At the GGA-PBEsol level, MnCo$_6$ [C2/m] (remark: doubtful) shows a net moment of 0.86 μB per atom.
According to r2SCAN meta-GGA, Ti$_2$Ir$_2$CoCuAl$_2$ [P$\bar{4}$m2] (up-up-down spin configuration) has a net moment of 0.05 μB per atom.
At the DFT-LDA level, Ca$_2$RuBiO$_6$ [C2/m] shows a net moment of 0.21 μB per atom.
At the GGA-PBEsol level, CrMnPt$_6$ [P4/mmm] (biaxial ε$_∥$ = -1%, (110) plane) shows a net moment of 0.84 μB per atom.